## BaO6SrTiZr [Pm]
TPSS results
remark: doubtful: it includes the strain energy of another functional's geometry
mixing energy relative to BaSrTi2O6 and BaSrZr2O6 in the Amm2 structure: 13.02 meV atom⁻¹